First-principles data

Formula; Space group; Case; Theory; Net f spin on the atom (in its PAW sphere) [electrons]
ordered Hf0.5Zr0.5O2; Pc; vacancy-nitrogen pair (V_O–N_O), polar orthorhombic phase, Hf and Zr in alternate (001) planes, charge 0, spin 1/2, on the O site with 1 Hf and 2 Zr at a mean 2.11 Å and the O site with 2 Hf and 2 Zr at a mean 2.19 Å, about C1 symmetry, nucleus: Zr with 6 O at 2.10 to 2.22 Å, with the most spin; HSE06 hybrid DFT; 0.001